ωB97M-V/SMD//B3LYP-D4 with 12 explicit outer waters plus a DLPNO-CCSD(T) correction found without them run on reaction [Al(H2O)6]³⁺ + C2H6O2 ⇌ [Al(C2H6O2)(H2O)5]³⁺ + H2O in aqueous solution, ligand, in any protonation state: ethylene glycol (remark: the same calculation in ωB97M-V/SMD missed its lab check; the method's mean absolute error on like measurements is 2.3 log units) finished: log10 of the binding constant at 25 °C = -1.7
DLPNO-CCSD(T)/CBS//B3LYP-D4 plus ωB97M-V/SMD solvation with no outer waters run on reaction of [Pd(H2O)4]²⁺ with C2H3N3 in water to give [Pd(C2H3N3)(H2O)3]²⁺ and H2O, ligand, in any protonation state: 1,2,4-triazole (remark: the same calculation in ωB97M-V/SMD missed its lab check; the method's mean absolute error on like measurements is 9.5 log units) finished: log10 of the binding constant at 25 °C = 11.2
r2SCAN-D4/SMD//B3LYP-D4 with no outer waters run on complex formation step Cu(CN)(H2O)3 + CN⁻ ⇄ Cu(CN)2(H2O)2⁻ + H2O in aqueous medium, ligand, in any protonation state: cyanide (remark: the same calculation in ωB97M-V/SMD missed its lab check; the method's mean absolute error on like measurements is 8.8 log units) finished: log10 of the binding constant at 25 °C = 15.4
ωB97M-V/SMD//B3LYP-D4 with no outer waters run on reaction of [Ni(C3H4N2)(H2O)5]²⁺ with C3H4N2 in water to give [Ni(C3H4N2)2(H2O)4]²⁺ and H2O, ligand, in any protonation state: pyrazole (remark: this method missed its lab check; the method's mean absolute error on like measurements is 8.1 log units) finished: log10 of the binding constant at 25 °C = 2.4, standard Gibbs energy of reaction at 25 °C = -13.5 kJ/mol
r2SCAN-D4/SMD//B3LYP-D4 with no outer waters run on the aqueous equilibrium [Zn(H2O)6]²⁺ + C2H6O2 ⇌ [Zn(C2H6O2)(H2O)4]²⁺ + 2 H2O, ligand, in any protonation state: ethylene glycol (remark: the same calculation in ωB97M-V/SMD missed its lab check; the method's mean absolute error on like measurements is 8.8 log units) finished: log10 of the binding constant at 25 °C = 0.1
PBE0-D3(BJ)/SMD//B3LYP-D4 with no outer waters run on the aqueous equilibrium [Au(H2O)2]⁺ + NH2OH ⇌ [Au(NH2OH)(H2O)]⁺ + H2O, ligand, in any protonation state: hydroxylamine (remark: the same calculation in ωB97M-V/SMD missed its lab check; the method's mean absolute error on like measurements is 8.8 log units) finished: log10 of the binding constant at 25 °C = 11.8
PBE0-D3(BJ)/SMD//B3LYP-D4 with no outer waters run on formation of [ZrF3(H2O)5]⁺ from [ZrF2(H2O)6]²⁺ and F⁻ in water with loss of H2O (remark: the same calculation in ωB97M-V/SMD missed its lab check; the method's mean absolute error on like measurements is 8.8 log units) finished: log10 of the binding constant at 25 °C = 21.7
r2SCAN-D4/SMD//B3LYP-D4 with no outer waters run on formation of the neutral aqueous complex [AuCl3(H2O)] from [AuCl2(H2O)2]⁺ and Cl⁻ with release of H2O (remark: the same calculation in ωB97M-V/SMD missed its lab check; the method's mean absolute error on like measurements is 8.8 log units) finished: log10 of the binding constant at 25 °C = 20.0
ωB97M-V/SMD//B3LYP-D4 with 12 explicit outer waters plus a DLPNO-CCSD(T) correction found without them run on the aqueous equilibrium [ZrF5(H2O)]⁻ + F⁻ ⇌ [ZrF6]²⁻ + H2O (remark: the same calculation in ωB97M-V/SMD missed its lab check; the method's mean absolute error on like measurements is 2.3 log units) finished: log10 of the binding constant at 25 °C = 5.0
ωB97M-V/SMD//B3LYP-D4 with no outer waters run on [In(H2O)6]^3+ + C2F3O2^- <=> [In(C2F3O2)(H2O)5]^2+ + H2O (aqueous), ligand, in any protonation state: trifluoroacetate (remark: this method missed its lab check; the method's mean absolute error on like measurements is 8.1 log units) finished: log10 of the binding constant at 25 °C = 5.4, standard Gibbs energy of reaction at 25 °C = -30.9 kJ/mol
ωB97M-V/C-PCM//B3LYP-D4 with no outer waters run on the aqueous equilibrium [Fe(C2O4)(H2O)4]⁺ + C2O4²⁻ ⇌ [Fe(C2O4)2(H2O)2]⁻ + 2 H2O, ligand, in any protonation state: oxalate (remark: the same calculation in ωB97M-V/SMD missed its lab check) finished: log10 of the binding constant at 25 °C = 29.5
ωB97M-V/SMD//B3LYP-D4 with 12 explicit outer waters plus a DLPNO-CCSD(T) correction found without them run on reaction [HfF3(H2O)5]⁺ + F⁻ ⇌ [HfF4(H2O)2] + 3 H2O in aqueous solution (remark: the same calculation in ωB97M-V/SMD missed its lab check; the method's mean absolute error on like measurements is 2.3 log units) finished: log10 of the binding constant at 25 °C = 6.0
ωB97M-V/SMD//B3LYP-D4 with no outer waters run on complex formation in water (C5H7O2⁻ + [La(H2O)9]³⁺ ⇌ [La(C5H7O2)(H2O)7]²⁺ + 2 H2O), ligand, in any protonation state: acetylacetonate (remark: this method missed its lab check; the method's mean absolute error on like measurements is 8.1 log units) finished: log10 of the binding constant at 25 °C = 11.9, standard Gibbs energy of reaction at 25 °C = -67.9 kJ/mol
ωB97M-V/C-PCM//B3LYP-D4 with no outer waters run on reaction [Ag(H2O)5]⁺ + CN⁻ ⇌ [Ag(CN)(H2O)2] + 3 H2O in aqueous solution, ligand, in any protonation state: cyanide (remark: the same calculation in ωB97M-V/SMD missed its lab check; a structure keeps a stray imaginary mode) finished: log10 of the binding constant at 25 °C = 15.9
r2SCAN-D4/SMD//B3LYP-D4 with 12 explicit outer waters run on the aqueous equilibrium [MnF3(H2O)3] + F⁻ ⇌ [MnF4(H2O)2]⁻ + H2O (remark: the same calculation in ωB97M-V/SMD missed its lab check; the method's mean absolute error on like measurements is 1.9 log units) finished: log10 of the binding constant at 25 °C = 2.3
ωB97M-V/C-PCM//B3LYP-D4 with no outer waters run on the aqueous equilibrium [Co(H2O)6]²⁺ + NH3 ⇌ [Co(NH3)(H2O)5]²⁺ + H2O (remark: the same calculation in ωB97M-V/SMD missed its lab check) finished: log10 of the binding constant at 25 °C = 5.0
PBE0-D3(BJ)/SMD//B3LYP-D4 with 12 explicit outer waters run on [Ga(H2O)6]^3+ + CHN4^- <=> [Ga(CHN4)(H2O)5]^2+ + H2O (aqueous), ligand, in any protonation state: tetrazolate (remark: the same calculation in ωB97M-V/SMD missed its lab check; the method's mean absolute error on like measurements is 2.2 log units) finished: log10 of the binding constant at 25 °C = 3.8
r2SCAN-D4/SMD//B3LYP-D4 with no outer waters run on [Au(H2O)4]^3+ + NO3^- <=> [Au(NO3)(H2O)3]^2+ + H2O (aqueous), ligand, in any protonation state: nitrate (remark: the same calculation in ωB97M-V/SMD missed its lab check; the method's mean absolute error on like measurements is 8.8 log units) finished: log10 of the binding constant at 25 °C = 14.3
r2SCAN-D4/SMD//B3LYP-D4 with no outer waters run on aqueous complex formation ([Mn(H2O)6]^2+ + SO4^2- = [Mn(SO4)(H2O)5] + H2O), ligand, in any protonation state: sulfate (remark: the same calculation in ωB97M-V/SMD missed its lab check; the method's mean absolute error on like measurements is 8.8 log units) finished: log10 of the binding constant at 25 °C = 11.3
r2SCAN-D4/SMD//B3LYP-D4 with no outer waters run on reaction [Mn(H2O)6]³⁺ + NH3 ⇌ [Mn(NH3)(H2O)5]³⁺ + H2O in aqueous solution (remark: the same calculation in ωB97M-V/SMD missed its lab check; the method's mean absolute error on like measurements is 8.8 log units) finished: log10 of the binding constant at 25 °C = 11.4
PBE0-D3(BJ)/SMD//B3LYP-D4 with 12 explicit outer waters run on reaction [Ga(HO2)(H2O)5]²⁺ + HO2⁻ ⇌ [Ga(HO2)2(H2O)4]⁺ + H2O in aqueous solution, ligand, in any protonation state: peroxide (remark: the same calculation in ωB97M-V/SMD missed its lab check; the method's mean absolute error on like measurements is 2.2 log units) finished: log10 of the binding constant at 25 °C = 5.3
PBE0-D3(BJ)/SMD//B3LYP-D4 with no outer waters run on reaction of [Co(H2O)6]²⁺ with C5H5N in water to give [Co(C5H5N)(H2O)5]²⁺ and H2O, ligand, in any protonation state: pyridine (remark: the same calculation in ωB97M-V/SMD missed its lab check; the method's mean absolute error on like measurements is 8.8 log units) finished: log10 of the binding constant at 25 °C = 2.4
r2SCAN-D4/SMD//B3LYP-D4 with 12 explicit outer waters run on reaction [Mn(H2O)6]³⁺ + Cl⁻ ⇌ [MnCl(H2O)5]²⁺ + H2O in aqueous solution (remark: the same calculation in ωB97M-V/SMD missed its lab check; the method's mean absolute error on like measurements is 1.9 log units) finished: log10 of the binding constant at 25 °C = 0.6
ωB97M-V/SMD//B3LYP-D4 with 12 explicit outer waters run on aqueous complex formation ([Co(H2O)6]^2+ + SO4^2- = [Co(SO4)(H2O)5] + H2O), ligand, in any protonation state: sulfate (remark: this method missed its lab check; the method's mean absolute error on like measurements is 1.8 log units) finished: log10 of the binding constant at 25 °C = 4.7, standard Gibbs energy of reaction at 25 °C = -27.0 kJ/mol
DLPNO-CCSD(T)/CBS//B3LYP-D4 plus ωB97M-V/SMD solvation with no outer waters run on complexation equilibrium [Zn(H2O)6]²⁺ + C2O4²⁻ ⇌ [Zn(C2O4)(H2O)4] + 2 H2O in water, ligand, in any protonation state: oxalate (remark: the same calculation in ωB97M-V/SMD missed its lab check; the method's mean absolute error on like measurements is 9.5 log units) finished: log10 of the binding constant at 25 °C = 15.1
r2SCAN-D4/SMD//B3LYP-D4 with no outer waters run on aqueous equilibrium [Y(H2O)8]³⁺ + HPO4²⁻ ⇌ [Y(HPO4)(H2O)8]⁺, ligand, in any protonation state: phosphate (remark: the same calculation in ωB97M-V/SMD missed its lab check; the method's mean absolute error on like measurements is 8.8 log units) finished: log10 of the binding constant at 25 °C = 14.3
r2SCAN-D4/SMD//B3LYP-D4 with no outer waters run on ligand substitution [Hg(NH3)(H2O)5]²⁺ + NH3 ⇄ [Hg(NH3)2(H2O)3]²⁺ + 2 H2O in aqueous medium (remark: the same calculation in ωB97M-V/SMD missed its lab check; the method's mean absolute error on like measurements is 8.8 log units) finished: log10 of the binding constant at 25 °C = 12.6
ωB97M-V/SMD//B3LYP-D4 with no outer waters run on ligand substitution in water (C2O4²⁻ + [Ru(H2O)6]³⁺ ⇌ [Ru(C2O4)(H2O)4]⁺ + 2 H2O), ligand, in any protonation state: oxalate (remark: this method missed its lab check; the method's mean absolute error on like measurements is 8.1 log units) finished: log10 of the binding constant at 25 °C = 26.6, standard Gibbs energy of reaction at 25 °C = -151.6 kJ/mol
LC-ωPBE-D3(BJ)/SMD//B3LYP-D4 with no outer waters run on formation of [CrCl2(H2O)4]⁺ from [CrCl(H2O)5]²⁺ and Cl⁻ in water with loss of H2O (remark: the same calculation in ωB97M-V/SMD missed its lab check; the method's mean absolute error on like measurements is 8.8 log units) finished: log10 of the binding constant at 25 °C = 10.8
LC-ωPBE-D3(BJ)/SMD//B3LYP-D4 with no outer waters run on the aqueous equilibrium [Co(C2H8N2)(H2O)4]²⁺ + C2H8N2 ⇌ [Co(C2H8N2)2(H2O)2]²⁺ + 2 H2O, ligand, in any protonation state: ethylenediamine (remark: the same calculation in ωB97M-V/SMD missed its lab check; the method's mean absolute error on like measurements is 8.8 log units) finished: log10 of the binding constant at 25 °C = 12.1
ωB97M-V/C-PCM//B3LYP-D4 with no outer waters run on ligand substitution in water (C4H5NO4²⁻ + [Ru(H2O)6]³⁺ ⇌ [Ru(C4H5NO4)(H2O)3]⁺ + 3 H2O), ligand, in any protonation state: L-aspartate (remark: the same calculation in ωB97M-V/SMD missed its lab check) finished: log10 of the binding constant at 25 °C = 59.7
PBE0-D3(BJ)/SMD//B3LYP-D4 with 12 explicit outer waters run on the aqueous equilibrium [Ru(NH3)3(H2O)3]³⁺ + NH3 ⇌ [Ru(NH3)4(H2O)2]³⁺ + H2O (remark: the same calculation in ωB97M-V/SMD missed its lab check; the method's mean absolute error on like measurements is 2.2 log units) finished: log10 of the binding constant at 25 °C = 8.6